Simulation summary

1. CuPtTa (P6̄m2, #187): DFT (r2SCAN) density of states within about 0.2 eV of the Fermi level 0.552 states/eV per atom, mean Fermi velocity 5.707 10⁵ m/s, Drude plasma energy (mean over directions) 6.099 eV, Drude plasma energy (in the basal plane) 5.429 eV, Drude plasma energy (along c) 7.255 eV, resistivity times mean free path, ρλ (mean over directions) 8.697 10⁻¹⁶ Ω m²
2. Al₂BInSb₄ (R3m, #160): hybrid DFT (HSE06) density of states within about 0.2 eV of the Fermi level 0.035 states/eV per atom
3. N₃TaTi₂ (Amm2, #38): DFT (PBEsol) density of states within about 0.2 eV of the Fermi level 0.691 states/eV per atom, shear modulus (Hill average) 188.0 GPa, Young's modulus (Hill average) 465.8 GPa, Drude plasma energy (mean over directions) 3.765 eV, resistivity times mean free path, ρλ (mean over directions) 10.72 10⁻¹⁶ Ω m², Poisson's ratio (Hill average) 0.239
4. Mo₂PtTi (P4₂/mmc, #131): DFT (LDA) density of states within about 0.2 eV of the Fermi level 1.265 states/eV per atom
5. Ni₂Ta (Cmmm, #65), on the lattice of TaRh2: DFT (r2SCAN) density of states within about 0.2 eV of the Fermi level 1.304 states/eV per atom
6. Cu3Au-type InNi₃: WC density of states within about 0.2 eV of the Fermi level 1.027 states/eV per atom, mean Fermi velocity 2.315 10⁵ m/s, spin polarisation near the Fermi level -47.38 %, largest spin moment on one atom 0.255 μB
7. CaSi₂Zn₂ (I4/mmm, #139): SCAN density of states within about 0.2 eV of the Fermi level 0.171 states/eV per atom
8. Ge₂NiPtSi₂ (R3̄m, #166): OFR2 density of states within about 0.2 eV of the Fermi level 0.339 states/eV per atom
9. MgIr3 (Imm2): vdW-DF-cx density of states within about 0.2 eV of the Fermi level 0.477 states/eV per atom, mean Fermi velocity 5.474 10⁵ m/s
10. Mg₂NiPd (P4/mmm, #123): DFT (r2SCAN) density of states within about 0.2 eV of the Fermi level 0.348 states/eV per atom, Drude plasma energy (mean over directions) 6.120 eV, Drude plasma energy (in the basal plane) 5.392 eV, Drude plasma energy (along c) 7.362 eV, resistivity times mean free path, ρλ (mean over directions) 12.31 10⁻¹⁶ Ω m², resistivity times mean free path, ρλ (in the basal plane) 16.16 10⁻¹⁶ Ω m²
11. CuP₂Ti (P4/nmm, #129), on the lattice of CuZrP2: DFT (LDA) (remark: doubtful: the average over energy may be far from the value at the Fermi level itself, and can even change the other way) density of states within about 0.2 eV of the Fermi level 0.407 states/eV per atom
12. HfZn₃ (Pm3̄m, #221), on the lattice of NbZn3: DFT (r2SCAN) density of states within about 0.2 eV of the Fermi level 0.542 states/eV per atom, mean Fermi velocity 5.298 10⁵ m/s